RPBE//rev-vdW-DF2 run on HCHO* → HCO* + H* on Ru(0001) precovered with 11.8 O/nm², 1.02 nm² cell (remark: the barrier may be too high, as the path starts above the reactants' lowest state; any barrier to entering the layer is left out) finished: apparent activation energy relative to the gas-phase reactant = 1.09 eV
RPBE//rev-vdW-DF2 run on decomposition of surface-bound CH3CH(CH3)OH to surface-bound CH3CH(CH3)O and H on Mo(110) with 1.8 coadsorbed CH2CHCHCH2 per nm², 1.12 nm² cell (remark: the layer has a lower arrangement that the search missed; any barrier to entering the layer is left out) finished: apparent activation energy relative to the gas-phase reactant = 0.53 eV